At the r²SCAN level, an O vacancy near the interface of Al2O3 on As-terminated In0.5Ga0.5As(001) (2.8 Å into the amorphous Al2O3 from interface 1, the upper As-terminated (001) face of In0.5Ga0.5As against Al2O3) (remark: one site in one model; shallow levels aren't counted) shows a defect charge q stable over the whole In$_{0.5}$Ga$_{0.5}$As bandgap of 0.00 e.